Computed values

reaction H2* → 2 H* on Ru(0001) precovered with 1.3 cymene per nm², 1.59 nm² cell, cymene: p-cymene by rev-vdW-DF2 (remark: this method missed its lab check on clean surfaces' barriers; an adsorbed state may be short-lived; the top lies below the separated reactants or products) -> activation barrier from the adsorbed reactant -0.04 eV